Task: estimate the r²SCAN result for LiY2MnS5 [Cmc21].
Answer: closest Mn–S contact distance 2.33 angstrom, closest Li–S contact distance 2.36 angstrom and closest Y–S contact distance 2.77 angstrom

Task: estimate the r2SCAN+U result for NiP₂O₇ [R3̄, no. 148].
Answer: second-order elastic constant C11 160 GPa, second-order elastic constant C12 12.6 GPa, second-order elastic constant C13 59.7 GPa, second-order elastic constant C33 299 GPa, second-order elastic constant C44 55.1 GPa and second-order elastic constant C14 -15.9 GPa

Task: estimate the r2SCAN+U result for cobalt hydroxide phosphate [Pnnm, no. 58].
Answer: closest H–O contact distance 0.96 angstrom, closest P–O contact distance 1.54 angstrom and closest Co–O contact distance 2.02 angstrom

Q: What does r²SCAN give for Mg₆In₅ [Cmmm, no. 65]?
A: The imaginary part of the interband dielectric function at 3 eV is 8.0 and the imaginary part of the interband dielectric function at 5 eV is 1.3.

Task: estimate the r2SCAN+rVV10 result for Pu₂NSCl₂ [Pmc2₁, no. 26].
Answer: calculated smallest direct gap 0.10 eV and calculated band gap with SOC 0.00 eV

Q: What does r2SCAN+rVV10 give for C7H10FN3O3S [P-1]?
A: The electron effective mass along a direction 9° from [11̄0] is 7.6 mₑ, the electron effective mass along a direction 24° from [110] is 33 mₑ and the electron effective mass along a direction 13° from [001] is 48 mₑ.

Q: What does r2SCAN+rVV10 give for Ba2GaAsN [P21/m]?
A: The per-atom electron population of the occupied As(4s) states is 1.6, the mean energy of the filled arsenic 4s states measured from the Fermi level is -11.10 eV, the per-atom electron population of the occupied As(4p) states is 4.1, the mean energy of the filled arsenic 4p states measured from the Fermi level is -2.96 eV, the per-atom electron population of the occupied N(2p) states is 4.5 and the mean energy of the filled nitrogen 2p states measured from the Fermi level is -2.63 eV.

Task: estimate the HSE06 result for Sr₂MgIrO₆ [I4/m, no. 87].
Answer: calculated smallest direct gap 1.78 eV

Task: estimate the r2SCAN+rVV10 result for ordered CsLiPSe₃ [C2/m, no. 12].
Answer: Li quadrupolar coupling magnitude 0.152 MHz, highest zero-field quadrupole resonance frequency of the Li nuclei 0.084 MHz, main component Vzz of the EFG tensor at P 0.33 ×10²¹ V/m² and EFG asymmetry (P) 0.12

Q: What does r2SCAN+rVV10 shifted to the HSE06 gap give for C₂H₆N₁₀ [P1̄, no. 2]?
A: The zero-frequency electronic refractive index is 1.69, the clamped-ion dielectric permittivity ε(∞) is 2.85, the real refractive index (589 nm) is 1.71, the zero-frequency electronic birefringence Δn(0) is 0.346, the Δn(589 nm) is 0.365 and the V-number is 44.

Q: What does r2SCAN+rVV10 give for Cs2AgPuBr6 [P-3m1]?
A: The atomic volume is 34.9 A^3/atom.

Task: estimate the r²SCAN result for YZr₂Fe₉ [R3̄m, no. 166].
Answer: magnetic moment per atom 1.52 μ_B/atom

Task: estimate the r²SCAN result for Au₄SnSb₃ [Imm2, no. 44].
Answer: per-atom electron population of the occupied Au(5d) states 9.6, mean energy of the filled gold 5d states measured from the Fermi level -5.14 eV, per-atom electron population of the occupied Sn(5s) states 1.8, mean energy of the filled tin 5s states measured from the Fermi level -7.06 eV, per-atom electron population of the occupied Sn(5p) states 2.5 and mean energy of the filled tin 5p states measured from the Fermi level -3.65 eV

Q: What does r²SCAN give for SrLaMg₆ [Amm2, no. 38]?
A: The hyperbolic window width is 0.00 eV and the average interband ε₂ between 800 and 2500 nm is 41.

Task: estimate the r²SCAN result for Ba₄Pd₃ [R3̄m, no. 166].
Answer: imaginary part of the interband dielectric function at 3 eV 9.5 and imaginary part of the interband dielectric function at 5 eV 4.5

Q: What does r2SCAN+rVV10 shifted to the HSE06 gap give for AuSbS₂ [C2/c, no. 15]?
A: The zero-frequency electronic refractive index is 2.85, the clamped-ion dielectric permittivity ε(∞) is 8.13, the real refractive index (589 nm) is 3.19, the zero-frequency electronic birefringence Δn(0) is 0.127, the Δn(589 nm) is 0.145 and the direct optical absorption onset E_onset at 1 μm⁻¹ is 2.35 eV.

Task: estimate the r²SCAN result for Y₄NSeS₂ [P2/m, no. 10].
Answer: orbital-resolved DOS at EF for Y 4d (eV⁻¹ per Y atom) 0.60, orbital-resolved DOS at EF for N 2p (eV⁻¹ per N atom) 0.066, orbital-resolved DOS at EF for Se 4p (eV⁻¹ per Se atom) 0.051 and orbital-resolved DOS at EF for S 3p (eV⁻¹ per S atom) 0.078

Task: estimate the r²SCAN result for Sc2CuZn3 [Pmm2].
Answer: G-modulus 53.0 GPa, Young's modulus of elasticity 133 GPa, Poisson's ratio (μ) 0.25, theoretical density 5.81 g/cc, bulk modulus −V(∂P/∂V) 86.9 GPa and universal anisotropic index 0.32

Task: estimate the r²SCAN result for SrPdNpO₆ [P3̄1c, no. 163].
Answer: magnetic polarization J 0.087 T

Q: What does r2SCAN+U give for CeZrMoO6 [P42nm]?
A: The electron density-of-states effective mass is 35 mₑ, the conduction band effective density of states Nc at room temperature is 5.3e+21 per cm³, the energy separation to the next conduction band of the same spin is 0.00 eV, the energy of the opposite-spin conduction band minimum above the CBM is 0.15 eV, the hole effective mass mh* is 5.0 mₑ and the hole density-of-states effective mass is 5.9 mₑ.

Task: estimate the r²SCAN result for Ca3Zn4Sn2 [C2/m].
Answer: volume-normalised absorption cross-section of a small spherical particle in water over 400–700 nm 21 μm²/μm³ and volume-normalised absorption cross-section of a small spherical particle in water over 700–1350 nm 3.3 μm²/μm³

Q: What does r²SCAN give for Zr₂Rh₅Ir [Pbam, no. 55]?
A: The closest Rh–Ir contact distance is 2.77 angstrom, the closest Zr–Rh contact distance is 2.77 angstrom and the shortest Rh–Rh distance is 2.78 angstrom.

Task: estimate the r2SCAN+rVV10 shifted to the HSE06 gap result for Na₂RaP₂ [I4/mmm, no. 139].
Answer: calculated E_onset − Eg 0.25 eV, direct optical absorption onset E_onset at 10 μm⁻¹ 1.98 eV, absorption coefficient at 589 nm from direct transitions 17 per μm and ideal PCE at 0.5 μm absorber thickness (direct transitions only) 23.2 %

Task: estimate the r2SCAN+rVV10 result for AgBi₄Te₇ [P3̄m1, no. 164].
Answer: orbital-resolved DOS at EF for Ag 4d (eV⁻¹ per Ag atom) 0.41, orbital-resolved DOS at EF for Bi 6s (eV⁻¹ per Bi atom) 0.12, orbital-resolved DOS at EF for Bi 6p (eV⁻¹ per Bi atom) 0.078, orbital-resolved DOS at EF for Te 5s (eV⁻¹ per Te atom) 0.010 and orbital-resolved DOS at EF for Te 5p (eV⁻¹ per Te atom) 0.76

Q: What does r²SCAN give for MnFe₂B₄ [Immm, no. 71]?
A: The bulk modulus is 233 GPa.

Task: estimate the r2SCAN+rVV10 result for C18H8N5S2 [P21/m].
Answer: average QTAIM charge of C 0.20 e, average QTAIM charge of H 0.11 e, average QTAIM charge of N -1.30 e and average QTAIM charge of S 1.00 e

Q: What does HSE06 give for Ba₂VOF₆ [Cc, no. 9]?
A: The calculated smallest direct gap is 3.54 eV.

Q: What does r²SCAN give for Sc4P3 [R-3m]?
A: The imaginary part of the interband dielectric function at 3 eV is 11 and the imaginary part of the interband dielectric function at 5 eV is 8.4.

Task: estimate the r2SCAN shifted to the HSE06 gap result for dipotassium hydrogen cyanurate [Cmcm, no. 63].
Answer: direct optical absorption onset E_onset at 1 μm⁻¹ 5.91 eV, calculated E_onset − Eg 0.02 eV, direct optical absorption onset E_onset at 10 μm⁻¹ 5.93 eV, absorption coefficient at 589 nm from direct transitions 0.00 per μm and ideal PCE at 0.5 μm absorber thickness (direct transitions only) 0.0 %

Q: What does r2SCAN shifted to the HSE06 gap give for K₃PmSm₂O₆ [C2/m, no. 12]?
A: The zero-frequency electronic refractive index is 1.83, the clamped-ion dielectric permittivity ε(∞) is 3.35, the real refractive index (589 nm) is 1.86, the zero-frequency electronic birefringence Δn(0) is 0.087, the Δn(589 nm) is 0.095 and the V-number is 38.

Q: What does r²SCAN give for Sc6Rh5Cu [Immm]?
A: The atomic volume is 16.6 A^3/atom.

Q: What does r2SCAN+rVV10 shifted to the HSE06 gap give for Cs₂Zr(BO₃)₂ [R3̄m, no. 166]?
A: The zero-frequency electronic refractive index is 1.77, the clamped-ion dielectric permittivity ε(∞) is 3.13, the real refractive index (589 nm) is 1.79, the zero-frequency electronic birefringence Δn(0) is 0.086, the Δn(589 nm) is 0.092 and the V-number is 49.